Task: estimate the SCAN result for Y2Sc2SeS3 (Pm).
Answer: average DOS within approximately ±0.4 eV of the Fermi level 0.399 states/eV per atom

Task: estimate the BEEF-vdW result for ordered Hf0.5Zr0.5B2 (Pmma) (2 + 2 superlattice).
Answer: average DOS within approximately ±0.4 eV of the Fermi level 0.098 states/eV per atom

Task: estimate the LDA (VWN) result for Y2Zn2NiPtGe4 (C222).
Answer: average DOS within approximately ±0.4 eV of the Fermi level 0.242 states/eV per atom

Task: estimate the WC result for YScSb (P4/nmm).
Answer: average DOS within approximately ±0.4 eV of the Fermi level 0.890 states/eV per atom

Task: estimate the HSE12s result for AgAuSn8 (C222).
Answer: average DOS within approximately ±0.4 eV of the Fermi level 0.394 states/eV per atom

Q: What does mBEEF give for Mg3HfZr2Ni6 (Immm)?
A: The average DOS within approximately ±0.4 eV of the Fermi level is 0.694 states/eV per atom.

Q: What does DFT (PBEsol) give for Mg3Y6Cu2Ni (Cmmm) (-1% biaxial strain in the (010) plane)?
A: The average DOS within approximately ±0.4 eV of the Fermi level is 0.846 states/eV per atom, the strain energy per atom is 1.223 meV/atom and the average in-plane stress (tensile positive) is -0.824 GPa.

Q: What does AM05 give for LiCd2Ti6C3 (Cm)?
A: The average DOS within approximately ±0.4 eV of the Fermi level is 0.719 states/eV per atom.

Task: estimate the DFT (PBEsol) result for θ-Al2Cu (I4/mcm).
Answer: average DOS within approximately ±0.4 eV of the Fermi level 0.343 states/eV per atom

Task: estimate the HSE06 hybrid DFT result for LaLuScCu3 (I4/mmm).
Answer: average DOS within approximately ±0.4 eV of the Fermi level 0.632 states/eV per atom

Q: What does r2SCAN+D3(BJ) give for LiGeAs (R3m)?
A: The average DOS within approximately ±0.4 eV of the Fermi level is 0.066 states/eV per atom.

Task: estimate the r2SCAN meta-GGA result for W2RuPt3Ni2 (Fmmm).
Answer: average DOS within approximately ±0.4 eV of the Fermi level 1.013 states/eV per atom and maximum phonon frequency at Γ (simulation cell) 216.8 cm-1

Task: estimate the r2SCAN meta-GGA result for Mg2AgZn3 (R-3m).
Answer: average DOS within approximately ±0.4 eV of the Fermi level 0.239 states/eV per atom

Task: estimate the WC result for LaYNb4Ru6 (I4/mmm).
Answer: average DOS within approximately ±0.4 eV of the Fermi level 0.733 states/eV per atom

Task: estimate the DFT (PBEsol) result for Ge5Pb3C6 (Cm).
Answer: average DOS within approximately ±0.4 eV of the Fermi level 0.273 states/eV per atom

Task: estimate the r2SCAN meta-GGA result for CoSnSi (F-43m).
Answer: average DOS within approximately ±0.4 eV of the Fermi level 0.422 states/eV per atom, maximum phonon frequency at Γ (simulation cell) 280.4 cm-1 and mixing energy relative to CoSi2 and CoSn2 in the Fm-3m structure 190.2 meV/atom

Q: What does OFR2 give for Ca2N2Se (C2/c)?
A: The average DOS within approximately ±0.4 eV of the Fermi level is 0.563 states/eV per atom.

Task: estimate the MS1 result for ordered TiS1.25Te0.75 (P3m1) (+2.4% uniaxial strain along [11-20], other dimensions held).
Answer: average DOS within approximately ±0.4 eV of the Fermi level 0.452 states/eV per atom

Q: What does rSCAN give for Ti4Ru4C3N (I4mm)?
A: The average DOS within approximately ±0.4 eV of the Fermi level is 0.525 states/eV per atom.

Q: What does DFT (PBEsol) give for In5AlN3P3 (P3m1)?
A: The average DOS within approximately ±0.4 eV of the Fermi level is 0.068 states/eV per atom, the Voigt–Reuss–Hill shear modulus is 37.75 GPa, the modulus of elasticity (Hill average) is 99.62 GPa, the elastic stiffness coefficient c11 is 143.2 GPa, the elastic stiffness coefficient c12 is 63.36 GPa and the elastic stiffness coefficient c13 is 59.29 GPa.

Task: estimate the TM result for Ag10InSn (C2/m) (-1.5% biaxial strain in the (001) plane).
Answer: average DOS within approximately ±0.4 eV of the Fermi level 0.295 states/eV per atom

Q: What does optB86b-vdW give for BeZnPb2P2As2 (P1)?
A: The average DOS within approximately ±0.4 eV of the Fermi level is 0.090 states/eV per atom.

Task: estimate the DFT-LDA result for Mg2Ga2PN (Imma).
Answer: average DOS within approximately ±0.4 eV of the Fermi level 0.250 states/eV per atom

Task: estimate the MS2 result for HfV2N3 (P-6m2).
Answer: average DOS within approximately ±0.4 eV of the Fermi level 0.367 states/eV per atom

Q: What does r2SCAN+D3(BJ) give for Ta2TiSi3C6 (P3m1)?
A: The average DOS within approximately ±0.4 eV of the Fermi level is 0.289 states/eV per atom.

Q: What does DFT (PBEsol) give for ordered CaPdRuSi0.5Ge1.5 (C2)?
A: The average DOS within approximately ±0.4 eV of the Fermi level is 0.409 states/eV per atom, the Voigt–Reuss–Hill shear modulus is 63.65 GPa, the modulus of elasticity (Hill average) is 161.6 GPa, the maximum phonon frequency at Γ (simulation cell) is 354.9 cm-1, the mixing energy relative to CaPdRuGe2 and CaPdRuSi2 in the I-4m2 structure is -1.492 meV/atom and the VRH Poisson's ratio is 0.269.

Task: estimate the HSE06 hybrid DFT result for In2Sn2BiSb (P-4m2).
Answer: average DOS within approximately ±0.4 eV of the Fermi level 0.400 states/eV per atom

Q: What does DFT (PBEsol) give for MnCoNi3 (Cm)?
A: The average DOS within approximately ±0.4 eV of the Fermi level is 1.372 states/eV per atom, the spin polarization around the Fermi energy is -13.47 %, the Voigt–Reuss–Hill shear modulus is 99.39 GPa, the modulus of elasticity (Hill average) is 254.1 GPa, the maximum phonon frequency at Γ (simulation cell) is 276.6 cm-1 and the largest local spin magnetic moment μ_spin is 2.922 μB.

Task: estimate the r2SCAN meta-GGA result for ordered Y3Zn0.5Hg1.5In (I4mm).
Answer: average DOS within approximately ±0.4 eV of the Fermi level 0.695 states/eV per atom, maximum phonon frequency at Γ (simulation cell) 172.0 cm-1 and mixing energy relative to Y3Zn2In and Y3Hg2In in the P4/mmm structure 5.444 meV/atom

Task: estimate the r2SCAN meta-GGA result for HfMoGe (Pnma) (+1.5% uniaxial strain along [010], other dimensions held).
Answer: average DOS within approximately ±0.4 eV of the Fermi level 0.418 states/eV per atom, strain energy per atom 2.871 meV/atom and σ (uniaxial, tension positive) 3.560 GPa

Task: estimate the DFT-LDA result for TiTa2W3N6 (P3m1).
Answer: average DOS within approximately ±0.4 eV of the Fermi level 0.380 states/eV per atom

Task: estimate the r2SCAN meta-GGA result for CuGeAs2 (I-42d).
Answer: average DOS within approximately ±0.4 eV of the Fermi level 0.430 states/eV per atom